First-principles data

1. amorphous-phase Hf<sub>2</sub>Si<sub>2</sub>O<sub>5</sub>N<sub>2</sub>, one He atom: r²SCAN on r²SCAN+rVV10 geometries (remark: not checked against measurements; a learned potential made the glass; in some cells a structure isn't fully relaxed) solution energy at the most stable site (relative to the free gas, negative if bound, median of 5 cells) 0.04 eV
2. amorphous InGaZnO_x (In/Ga/Zn molar ratio 1/3/6), O atom (bonded to 1 In, 1 Ga and 2 Zn at 1.86 to 2.17 Å), quenched, defect-free, sample ID 6: r²SCAN (remark: such values missed their lab check; a learned potential made the glass) ¹⁷O C_Q 1.44 MHz, quadrupole asymmetry parameter η 0.70
3. Ge(100)-2×1 surface saturated with H–Ge–Ge–OH dimers, all oriented the same way within a row, C atom (in C2H5Zn; bonded to 3 H and C) of the adsorbed product of the step O-H* + ZnEt2 → O-ZnEt* + C2H6, surface concentration Γ = 0.78 nm⁻²: r²SCAN+rVV10 (remark: the product may have lower forms) bond length d(C-H) 1.09 angstrom, bonded C–C distance 1.53 angstrom, height along the surface normal, measured from the adsorbate-free slab's topmost heavy atom 2.1 angstrom
4. 3C-SiC, molybdenum atom occupying a silicon lattice site, 3C polytype, charge 0, spin 1, about Td symmetry, nucleus: Si with 4 C at 1.88 to 1.89 Å, 5.34 Å from the atom with the most spin, mean of 12 alike: HSE06 net unpaired spin inside the atomic Voronoi polyhedron 0.001 electrons
5. bare θ-TaN(0001), ending in Ta, surface Ta atom (bonded to H and 3 N, and to C of the adsorbate; level with the adsorbate-free surface's top heavy atom; one of 2 alike) beside reacted EtSH (split into C2H5 (on Ta), S (on Ta) and H (on Ta)), surface concentration Γ = 1.12 nm⁻²: r²SCAN on r²SCAN+rVV10 geometries (remark: the surface is metastable, as it has a lower form; other products may be lower) Bader effective charge of tantalum in the ground state 1.01 e, net Bader charge of the core-ionized tantalum atom, core-hole charge included 0.33 e, peak-to-peak variation of the initial-state tantalum 4f7/2 shift among like atoms 0.30 eV
6. aqueous conversion of [Te(C2H3O2)(OH)3(H2O)] (distorted square pyramidal, singlet, ligand bound by 1 carboxyl O) to [TeO(C2H4O2)(OH)2] (seesaw, singlet, ligand bound by 1 carboxyl O, protonated at carboxyl O), balanced by liquid water; ligand, in any protonation state: acetate: ωB97M-V/SMD//B3LYP-D4 with no outer waters (remark: not checked against measurements) ΔG⦵ at 25 °C -2.6 kJ mol⁻¹
7. amorphous Ga-Zn-O with Ga:Zn = 5:1, O atom (bonded to 2 Ga; to 3 Ga without the defect; 2.40 Å from the defect) at an O vacancy holding one H (charge -1; as H on metal; the missing O was bonded to 3 Ga; nearest metals Ga at 1.8 Å, Ga at 1.8 Å, Ga at 2.5 Å, Ga at 3.4 Å and Ga at 3.7 Å): HSE06 on r²SCAN geometries (remark: such values missed their lab check; a learned potential made the glass; metals trap two of the electrons) ¹⁷O C_Q -5.70 MHz
8. Ag [Fm-3m], Ti migration by the vacancy mechanism, on Ag's site, paired with a vacancy of Ag: RPBE on r²SCAN geometries (remark: the same calculation in r2SCAN missed its lab check on differences between solutes) activation energy for diffusion including vacancy formation, thermal equilibrium vacancies 1.40 eV, Q at fixed vacancy concentration 0.77 eV
9. diamond cubic Si [Fd-3m], lithium–gold complex (Li<sub>i</sub>–Au<sub>Si</sub>), charge -1, Cs but nearly C3v symmetry, atom: the defect's Li, with 1 Au and 9 Si as neighbours: PBEsol at r²SCAN's lattice Einstein frequency along the stiffest axis (all other atoms fixed, 64-site supercell, single k-point) 446 cm-1
10. dissociation of adsorbed BHI<sub>2</sub> into adsorbed BHI and I on Mo(110): optB88-vdW//rev-vdW-DF2 (remark: the same calculation in rev-vdW-DF2 missed its lab check; no saddle, as the path falls straight to the products; further bonds break past the saddle) E<sub>max</sub>(proposed path) − E(adsorbed reactant) 0.08 eV, highest energy on the proposed pathway, relative to the vapour-phase reactant -1.29 eV
11. unsupported 3-cation-layer (001) slab cleaved from ferroelectric o-ZrO<sub>2</sub> (Pca21), P along c, adsorption of 1 OH⁻ on the P+ surface and 1 H⁺ on the P− surface per 27 Å²: r²SCAN on r²SCAN+rVV10 geometries (remark: not checked against measurements; the bare film is only metastable) E<sub>ads</sub> per charge pair put on the faces of the bare film by taking up H<sub>2</sub>O (negative if favourable) -3.233 eV
12. substitutional carbon (C_O) with additional hydrogen near the a-SiO<sub>2</sub>/a-InGaZnO<sub>4</sub> heterointerface, 2.5 Å deep in a-InGaZnO<sub>4</sub>, measured from interface 2: HSE06 (remark: one site in one model; includes a wider rearrangement of the stack; an unsure charge correction; not checked against measurements) binding energy of H relative to a free H atom (positive if bound), charge state +4 before and after binding 1.53 eV, binding energy of H relative to a free H atom (positive if bound), charge state +2 before and after binding 2.39 eV, E<sub>b</sub>(H) at E<sub>F</sub> = E<sub>C</sub> of a-InGaZnO<sub>4</sub> (vs. free H atom, E<sub>b</sub> > 0 means bound) 3.14 eV
13. ordered Hf<sub>0.5</sub>Zr<sub>0.5</sub>O<sub>2</sub> [Pc], yttrium–carbon complex (Y<sub>Hf</sub>–C<sub>O</sub>), polar orthorhombic phase, Hf and Zr in alternate (001) planes, charge 0, spin 1/2, on the O site with 2 Hf and 2 Zr at a mean 2.19 Å, about C1 symmetry, nucleus: O with 2 Zr at 2.10 to 2.17 Å, 1 Hf at 2.18 Å and 1 Y at 2.23 Å, 2.89 Å from the atom with the most spin: HSE06 (remark: this charge is never the stable one) ¹⁷O A-tensor eigenvalue of smallest magnitude -3.79 MHz, oxygen-17 hyperfine interaction tensor eigenvalue with the middle absolute value -3.88 MHz, ¹⁷O A-tensor eigenvalue of largest magnitude -10.3 MHz, core contribution to the ¹⁷O Fermi contact term 1.47 MHz
14. wurtzite AlN, vacancy–scandium complex (V<sub>Al</sub>–Sc<sub>Al</sub>), charge -2, spin 1/2, about C1 symmetry, nucleus: Al with 4 N at 1.87 to 1.90 Å, 1.87 Å from the atom with the most spin, the lower in isotropic coupling's size of 2 such: PBEsol on HSE06 geometries quadrupole coupling constant C<sub>Q</sub>(²⁷Al) 3.87 MHz, net unpaired spin inside the atomic Voronoi polyhedron 0.000 electrons
15. Te-I, substitutional bismuth dopant: DD-RSH-CAM minimum Bi–Te interatomic distance in charge state -1 2.96 angstrom, off-center displacement of Bi (charge state -1) 0.19 angstrom
16. amorphous In-Zn-O with In:Zn = 1:1, Zn atom (bonded to 4 O; 3.54 Å from the defect) at interstitial H (charge -1; as a hydroxyl; nearest metals Zn at 2.5 Å, Zn at 2.5 Å, In at 2.6 Å, In at 2.9 Å and In at 3.1 Å): HSE06 on r²SCAN geometries (remark: such values missed their lab check; a learned potential made the glass; it may ionize in a larger cell; metals trap two of the electrons, and in HSE06 such forms are almost never as stable as charge +1; includes a lasting rearrangement of the glass) ⁶⁷Zn quadrupole coupling constant (C_Q) 26.6 MHz
17. anti-aligned bilayer MgBr<sub>2</sub> under interlayer sliding (initial stacking AbC AcB, final stacking AbC BaC), stacking written from the bottom layer up, anion sites capitalized: rev-vdW-DF2 (remark: not checked against measurements; sensitive to the choice of valence shells) γ<sub>DW</sub> (shear, Frenkel-Kontorova) 0.400 eV/nm, tensile domain wall energy (Frenkel-Kontorova model) 0.653 eV/nm, tensile domain-wall width w from the Frenkel-Kontorova (FK) model 5.77 nm
18. amorphous Si<sub>2</sub>N<sub>2</sub>O with NH<sub>2</sub>, OH and NH surface densities of 1.7, 3.4 and 3.4 nm⁻², respectively, etch step (*O)SiF3 + HCl(g) → *OH + SiClF3(g) (HCl breaking the last Si-O back bond; once the site has reacted with 2 HF; the site also has a dative bond to *NH2), Si centre, initial d(Si–F) = 1.64, 1.64, 1.67 Å, d(Si–N) = 1.75 Å, d(Si–O) = 1.77 Å, breaking the bond initially 1.77 Å long, 1.18 nm² cell: r²SCAN+rVV10 (remark: its edge-sharing tetrahedra may be unusually reactive; one patch of a glass that a learned potential made; one site of one small amorphous model; the reference surface relaxed to a lower form; the surface is metastable, as it has a lower form) vacuum-aligned highest occupied level of the product slab, free of gaseous products -5.26 eV, lowest unoccupied energy level of the slab relative to vacuum after the reaction step and removal of any gaseous product -0.99 eV, change in outward dipole moment per cell after the reaction step and removal of any gaseous product, relative to the surface before the step 0.55 e Å
19. reaction IrF6* → IrF5* + F* on Si-terminated IrSi(011) (axes b < a < c) precovered with 7.6 CH3 per nm², simulation cell of 1.57 nm² in the surface plane: rev-vdW-DF2 (remark: this method missed its lab check on clean surfaces' barriers; the layer rearranges into a higher form than its reference, and a lower one may exist; the clean surface's value is doubtful) E<sub>TS</sub>(covered) − E<sub>TS</sub>(clean), both relative to the gas phase 1.46 eV
20. gas-phase dissociative ionization e⁻ + WO2Et2 → WO2Et + C2H5⁺ + 2 e⁻: CCSD(T)//ωB97X-D3(BJ) (remark: not checked against measurements) 0 K thermochemical limit for the reaction 11.30 eV
21. In<sub>2</sub>O<sub>3</sub> with an amorphous structure, O atom (bonded to 3 In at 2.12 to 2.16 Å), quenched, defect-free, sample ID 7: r²SCAN (remark: such values missed their lab check; a learned potential made the glass) ¹⁷O C_Q 3.82 MHz, quadrupole asymmetry parameter η 0.58
22. BN [F-43m], silicon in an interstitial position, +2 charge state, 1 × 10²⁰ defects per cm³, excluding phonon scattering by free carriers: HSE06 (partly with r²SCAN force constants) + T-matrix and Boltzmann transport (remark: the same calculation in r2SCAN missed its lab check on dopants that give free carriers; the defect's scattering is probably a little low; from a small supercell, whose images affect the defect strongly) κ<sub>ph</sub> at 300 K for a 20 nm phonon-boundary scattering length 48.9 W/mK, κ<sub>ph</sub> at 300 K for a 100 nm phonon-boundary scattering length 99.2 W/mK, κ<sub>ph</sub> at 300 K for a 1000 nm phonon-boundary scattering length 144 W/mK
23. zinc-blende GaAs, hydrogen–arsenic complex (H<sub>i</sub>–As<sub>Ga</sub>), net magnetization 1 μB (q = 0), 0 μB (q = -1): DD-r²SCAN (remark: one charge is never the lowest (negative U); such barriers missed their lab check, and real ones can be far lower) E<sub>b</sub>,n (classical, CC diagram, q = 0 before capture) 0.07 eV, nonradiative electron capture barrier in the Marcus approximation, charge state 0 before capture 0.07 eV, Marcus barrier height for hole trapping at the defect with charge -1 2.26 eV
24. the aqueous cleavage of the Ge-Ge bond of GeH2(GeH3)-GeH3 (a cluster model of germanium) by F⁻, 2 further explicit waters, etchant at 1 mol/L, direct path with no adduct: ωB97M-V/SMD//B3LYP-D4 (remark: this method missed its lab check; no saddle was found, so a constrained structure stands in for it) ΔG‡(TS2) with respect to the separated reactants for Ge–O bond formation at 25 °C 124.3 kJ mol⁻¹
25. amorphous HfO<sub>2</sub> with 6.7 OH/nm², band of the O-H stretch of hydrogen-bonded OH bonded to two Hf (one mode per cell) at the reacting site after the step O-H* + SiMe3(NMe2) → O-SiMe3* + HNMe2, lateral cell size 1.2 nm²: rev-vdW-DF2 (remark: such values missed their lab check in r2SCAN+rVV10; one small patch, and a learned potential made the glass; the product may have lower forms) harm. freq. 3253 cm-1
26. β-Si<sub>3</sub>N<sub>4</sub> [P6<sub>3</sub>/m], hydrogen–silicon complex (H<sub>i</sub>–Si<sub>N</sub>), on N bonded to 3 Si at 1.74 Å on average, magnetization 0 μB per cell at charge 0 and 1 μB per cell at charge -1: DD-r²SCAN (remark: one charge is never the lowest (negative U); such values missed their lab check) vertical emission energy for radiative electron capture at charge state 0 0.21 eV, vertical defect-to-conduction-band transition energy, initial charge -1 3.15 eV, vertical emission energy for radiative hole capture at charge state -1 3.80 eV, vertical photoionisation energy for hole release from charge state 0 6.75 eV
27. Hf<sub>0.5</sub>Zr<sub>0.5</sub>O<sub>2</sub> on Si(001) with an interfacial SiO<sub>2</sub> layer, O atom (bonded to 1 Si at 1.61 Å and 1 Zr at 1.98 Å with an angle of 145°; 4.9 Å from the defect's centre; 0.4 Å into the amorphous SiO2 from the SiO2/Hf0.5Zr0.5O2 interface nearest the channel's lower face) at interstitial H (charge -1; 2.2 Å into the amorphous SiO2 from the SiO2/Hf0.5Zr0.5O2 interface nearest the channel's lower face) in a stack: HSE06 ΔSCF (remark: atoms' shifts narrowly missed their lab check; one small model of the interface) O 1s core-level shift (CLS) referenced to the same atom in the defect-free cell -0.19 eV
28. ordered AlSb<sub>0.125</sub>As<sub>0.875</sub> [F-43m], iridium atom occupying an aluminum lattice site, ordered alloy, 16e, local environment 3As+1Sb, average bond 2.49 Å: HSE06 (remark: spin-orbit coupling matters here, and is left out; less sure for a partly filled d or f shell) charge-state transition level (1+/0) referenced to the VBM 0.62 eV, charge-state transition level (1+/0) under the CBM 1.05 eV, charge-state transition level (0/1-) referenced to the VBM 1.28 eV, charge-state transition level (0/1-) under the CBM 0.39 eV
29. amorphous Ga-Zn-O with Ga:Zn = 1:1, Ga atom (neighbours O at 1.83, 1.84 and 1.85 Å; H at 1.66 Å; nearest metal Ga at 3.05 Å; 1.66 Å from the defect) at an O vacancy holding one H (charge 0; as H on metal; the missing O was bonded to 3 Ga; nearest metals Ga at 1.6 Å, Ga at 2.0 Å, Ga at 2.1 Å, Zn at 3.2 Å and Zn at 3.3 Å): r²SCAN (remark: a learned potential made the glass; it may ionize in a larger cell; this form is never the stable one in HSE06) N<sub>s</sub>↑ − N<sub>s</sub>↓ in the atom's PAW sphere 0.032 electrons, p-orbital spin population in the atom's PAW sphere 0.049 electrons, d-projected spin population within the atomic PAW sphere 0.011 electrons
30. Sn-substituted InSb (F-43m, 6.25% Sn occupancy on the In site, 9.0×10²⁰ cm⁻³), periodic doping, neutral charge state, lattice vectors held at pristine r2SCAN+rVV10 values, SOC off: r²SCAN (remark: the same calculation in HSE06 missed its lab check; the sampled k-points may miss some valleys) height of the Fermi level above the valence band top 1.027 eV, energy upshift ΔE of the fundamental absorption edge 0.995 eV
31. HfSiO<sub>4</sub> [I4<sub>1</sub>/amd], hydrogen–silicon complex (H<sub>i</sub>–Si<sub>Hf</sub>), charge 0, spin 1/2, about C1 symmetry, nucleus: H with 1 O at 0.98 Å, part of the defect, 2.31 Å from the atom with the most spin: HSE06 (remark: this charge is never the stable one) A<sub>iso</sub>(¹H) -9.65 MHz, electron–nuclear dipolar coupling A<sub>dip</sub> of ¹H (A∥ = A<sub>iso</sub> + 2A_dip) 12.7 MHz, net unpaired spin inside the atomic Voronoi polyhedron 0.099 electrons, N<sub>s</sub>↑ − N<sub>s</sub>↓ in the atom's PAW sphere -0.002 electrons, p-orbital spin population in the atom's PAW sphere 0.004 electrons
32. Ti<sub>2</sub>CN [I4<sub>1</sub>/amd], Mn<sub>i</sub> migration, atomically ordered alloy: RPBE on r²SCAN geometries (remark: not checked against measurements) migration energy along [100] 0.22 eV, migration energy for three-dimensional diffusion 0.96 eV, solution energy at the highest saddle point, relative to bulk Mn 6.38 eV